DFT results

NaLi2BrI2 [I4/mmm], at 2 GPa by DFT (r2SCAN) -> volume per atom 25.0 Å³/atom
Be4SeTe3 [P-4m2], at 4 GPa by DFT (r2SCAN) -> a-axis lattice constant 3.853 Å, c-axis length 10.84 Å, D_calc 5.135 g cm⁻³, average nearest-neighbour interatomic distance 2.340 Å, shortest center-to-vertex distance in the Te coordination polyhedron 2.385 Å, longest Te–X distance (X = first-shell neighbor) 2.391 Å